DFT results

Within a collision-limit estimate on ωB97M-V//PBE0-D3(BJ), the gas-phase reaction AlMe2(vinyl) → AlMe2 + vinyl (remark: not checked against measurements) is found to have an upper bound on log10(k∞/s⁻¹) at 200 °C of -24.7, an upper bound on log10(k∞/s⁻¹) at 300 °C of -17.2 and an upper bound on log10(k∞/s⁻¹) at 400 °C of -11.9. Within a collision-limit estimate on ωB97M-V//PBE0-D3(BJ), the gas-phase reaction SiH3(OEt) → SiH2(OEt) + H (remark: not checked against measurements) is found to have an upper bound on log10(k∞/s⁻¹) at 200 °C of -25.9, an upper bound on log10(k∞/s⁻¹) at 300 °C of -18.3 and an upper bound on log10(k∞/s⁻¹) at 400 °C of -13.0. the gas-phase reaction Ir(dmap)3 → Ir(dmap)2 + dmap (dmap: 1-dimethylamino-2-propoxo) was studied in a collision-limit estimate on ωB97M-V//PBE0-D3(BJ) (remark: not checked against measurements; the functionals disagree widely), where its upper bound on log10(k∞/s⁻¹) at 200 °C equals -2.6, its upper bound on log10(k∞/s⁻¹) at 300 °C equals 1.9 and its upper bound on log10(k∞/s⁻¹) at 400 °C equals 5.0. Within a collision-limit estimate on r2SCAN-D4//PBE0-D3(BJ), the gas-phase reaction Ge(OH)2 → Ge(OH) + OH (remark: not checked against measurements) is found to have an upper bound on log10(k∞/s⁻¹) at 200 °C of -30.5, an upper bound on log10(k∞/s⁻¹) at 300 °C of -22.1 and an upper bound on log10(k∞/s⁻¹) at 400 °C of -16.2. Within a collision-limit estimate on r2SCAN-D4//PBE0-D3(BJ), the gas-phase reaction YCp3(OH2) → YCp3 + H2O (remark: not checked against measurements) is found to have an upper bound on log10(k∞/s⁻¹) at 200 °C of 10.2, an upper bound on log10(k∞/s⁻¹) at 300 °C of 11.2 and an upper bound on log10(k∞/s⁻¹) at 400 °C of 11.8. Within a collision-limit estimate on r2SCAN-D4//PBE0-D3(BJ), the gas-phase reaction GeMe3(NiPr2) → GeMe3 + NiPr2 (remark: not checked against measurements) is found to have an upper bound on log10(k∞/s⁻¹) at 200 °C of -9.6, an upper bound on log10(k∞/s⁻¹) at 300 °C of -4.5 and an upper bound on log10(k∞/s⁻¹) at 400 °C of -0.9. Within a collision-limit estimate on PBE0-D3(BJ), the gas-phase reaction ZnCl(OMe) → ZnCl + OMe (remark: not checked against measurements) is found to have an upper bound on log10(k∞/s⁻¹) at 200 °C of -17.1, an upper bound on log10(k∞/s⁻¹) at 300 °C of -11.0 and an upper bound on log10(k∞/s⁻¹) at 400 °C of -6.7. Within a collision-limit estimate on ωB97M(2)//PBE0-D3(BJ), the gas-phase reaction [ZnMe(OAc)]2 → 2 ZnMe(OAc) (remark: not checked against measurements) is found to have an upper bound on log10(k∞/s⁻¹) at 200 °C of 9.2, an upper bound on log10(k∞/s⁻¹) at 300 °C of 10.9 and an upper bound on log10(k∞/s⁻¹) at 400 °C of 12.1.